Computed values

Compound & Symmetry & Case & Functional & Remark & Result \\
\hline
Cr-Mn compound Cr$_{2}$Mn & No. 12 & -1.5% biaxial strain in the (010) plane & MEAM (force field) & - & strain energy 4.746 meV per atom; average of the two in-plane principal stresses (tension taken as positive) -4.197 GPa \\
rhombohedral Bi & No. 166 & -0.75% uniaxial strain along [11-20] & r²SCAN & - & strain energy 0.288 meV per atom; uniaxial tensile stress (negative in compression) -0.341 GPa \\
Gd2S3-type Y2O3 & Pnma & -2% uniaxial strain along [010] & PET-OMat-S (machine-learned potential) & - & strain energy 4.780 meV per atom; uniaxial tensile stress (negative in compression) -5.904 GPa \\
HfZrS$_{2}$Te$_{2}$ & - & two-dimensional (2D) nanosheet, +1% uniaxial strain in its plane, at right angles to a shortest lattice vector & GGA-PBEsol & - & strain energy 0.706 meV per atom; σ$_{2D}$ (uniaxial, tensile positive) 0.624 N/m \\
nickel silver tin antimonide Ni$_{3}$AgSn$_{2}$Sb & No. 8 & -3% biaxial strain in the (100) plane & MACE-MPA-0 (machine-learned potential) & - & strain energy 13.08 meV per atom; average of the two in-plane principal stresses (tension taken as positive) -3.869 GPa \\
tantalum rhodium gold antimonide Ta$_{12}$RhAuSb$_{2}$ & No. 25 & +0.8% biaxial strain in the (001) plane & SevenNet-l3i5 (machine-learned potential) & - & strain energy 2.295 meV per atom; average of the two in-plane principal stresses (tension taken as positive) 2.525 GPa \\
In$_{7}$P$_{5}$As$_{2}$ & No. 119 & +4.5% biaxial strain in the (100) plane, other dimensions held & GGA-PBEsol & - & strain energy 44.24 meV per atom; average of the two in-plane principal stresses (tension taken as positive) 5.464 GPa \\
W-Ni-Al compound WNi$_{5}$Al$_{4}$ & No. 123 & +3% biaxial strain in the (001) plane & PET-MAD-S 1.6 (machine-learned potential) & - & strain energy 11.34 meV per atom; average of the two in-plane principal stresses (tension taken as positive) 5.195 GPa \\
Ga$_{5}$Al$_{3}$Se$_{5}$S$_{3}$ & No. 156 & +0.75% uniaxial strain along [1-100] & r2SCAN+D3(BJ) & - & strain energy 0.361 meV per atom; uniaxial tensile stress (negative in compression) 0.754 GPa \\
MgLaPtIn3 & Pmma & -1.5% biaxial strain in the (001) plane & MACE-MPA-0 (machine-learned potential) & - & strain energy 3.763 meV per atom; average of the two in-plane principal stresses (tension taken as positive) -1.730 GPa \\
BaBiSe$_{2}$F & No. 129 & +1% uniaxial strain along [110] & GGA-PBEsol & - & strain energy 0.690 meV per atom; uniaxial tensile stress (negative in compression) 0.842 GPa \\
4H-ZnS & No. 186 & +1% uniaxial strain along [0001] & Stillinger-Weber (force field) & - & strain energy 0.388 meV per atom; uniaxial tensile stress (negative in compression) 0.625 GPa \\
Mg$_{2}$SiO$_{4}$ & No. 164 & -2.4% biaxial strain in the (0001) plane & rigid-ion Morse (force field) & - & strain energy 8.698 meV per atom; average of the two in-plane principal stresses (tension taken as positive) -5.702 GPa \\
cadmium bromide CdBr$_{2}$ & - & two-dimensional (2D) nanosheet, +1% uniaxial strain in its plane, at right angles to a shortest lattice vector & BLYP & - & strain energy 0.156 meV per atom; σ$_{2D}$ (uniaxial, tensile positive) 0.183 N/m \\
Co-Ag-Cu compound CoAg$_{2}$Cu$_{2}$ & No. 139 & -1% biaxial strain in the (001) plane & PET-OMat-S (machine-learned potential) & - & strain energy 0.644 meV per atom; average of the two in-plane principal stresses (tension taken as positive) -0.751 GPa \\
SnSi2 & Pmna & +2% uniaxial strain along [010] & GFN1-xTB (tight binding) & - & strain energy 2.419 meV per atom; uniaxial tensile stress (negative in compression) 1.343 GPa \\
Mo4Ru6CoNi & Cm & -1.5% uniaxial strain along [001] & PET-OMAD-S (machine-learned potential) & - & strain energy 2.270 meV per atom; uniaxial tensile stress (negative in compression) -3.633 GPa \\
tetragonal CaTiO$_{3}$ & No. 140 & +1.5% uniaxial strain along [110], other dimensions held & GGA-PBEsol & - & strain energy 2.464 meV per atom; uniaxial tensile stress (negative in compression) 4.660 GPa \\
yttrium tungsten oxide YWO$_{4}$ & No. 65 & -1.5% biaxial strain in the (010) plane & SevenNet-l3i5 (machine-learned potential) & - & strain energy 9.335 meV per atom; average of the two in-plane principal stresses (tension taken as positive) -7.538 GPa \\
barium iron platinum oxide Ba$_{2}$FePtO$_{6}$ & No. 225 & +1.6% biaxial strain in the (110) plane & MACE-MPA-0 (machine-learned potential) & - & strain energy 5.359 meV per atom; average of the two in-plane principal stresses (tension taken as positive) 3.864 GPa \\
indium bismuth sulfide InBiS$_{2}$ & No. 166 & +2.4% biaxial strain in the (0001) plane, other dimensions held & MACE-MPA-0 (machine-learned potential) & - & strain energy 13.72 meV per atom; average of the two in-plane principal stresses (tension taken as positive) 3.325 GPa \\
MgZnSe2 & P-6m2 & +3% uniaxial strain along [0001] & r²SCAN & - & strain energy 2.620 meV per atom; uniaxial tensile stress (negative in compression) 1.253 GPa \\
PbSnO3 & R-3 & +4.5% uniaxial strain along [1-100], other dimensions held & r²SCAN & - & strain energy 15.00 meV per atom; uniaxial tensile stress (negative in compression) 6.398 GPa \\
scandium copper germanide Sc$_{2}$Cu$_{6}$Ge & No. 12 & +1.5% uniaxial strain along [100] & GGA-PBEsol & doubtful & strain energy 1.599 meV per atom \\
Ga$_{2}$AlB$_{2}$As$_{5}$ & No. 8 & +1% biaxial strain in the (010) plane & GGA-PBEsol & - & strain energy 2.400 meV per atom; average of the two in-plane principal stresses (tension taken as positive) 2.119 GPa \\
indium gallium aluminum nitride InGa$_{2}$Al$_{3}$N$_{6}$ & No. 156 & -2.25% biaxial strain in the (0001) plane & GGA-PBEsol & - & strain energy 15.17 meV per atom; average of the two in-plane principal stresses (tension taken as positive) -9.525 GPa \\
Si$_{5}$C$_{2}$Sn$_{3}$ & No. 8 & +2% uniaxial strain along [010], other dimensions held & SevenNet-0 (machine-learned potential) & - & strain energy 3.201 meV per atom; uniaxial tensile stress (negative in compression) 2.512 GPa \\
titanium manganese oxide TiMnO$_{3}$ & No. 161 & -2.4% biaxial strain in the (0001) plane & rigid-ion Morse (force field) & - & strain energy 14.90 meV per atom; average of the two in-plane principal stresses (tension taken as positive) -9.405 GPa \\
SnGeBi$_{4}$Te$_{8}$ & No. 8 & -1.5% uniaxial strain along [010] & r2SCAN+D3(BJ) & - & strain energy 1.242 meV per atom; uniaxial tensile stress (negative in compression) -0.777 GPa \\
indium aluminum arsenide InAlAs$_{2}$ & No. 156 & -1% biaxial strain in the (11-20) plane & PET-OMAD-S (machine-learned potential) & - & strain energy 1.740 meV per atom; average of the two in-plane principal stresses (tension taken as positive) -1.104 GPa \\
NbMoCr3C2 & Cm & +2% uniaxial strain along [001] & HSE & - & strain energy 2.838 meV per atom; uniaxial tensile stress (negative in compression) 4.419 GPa \\
Li2O & Pnma & +0.75% uniaxial strain along [001] & GGA-PBEsol & - & strain energy 0.074 meV per atom; uniaxial tensile stress (negative in compression) 1.011 GPa \\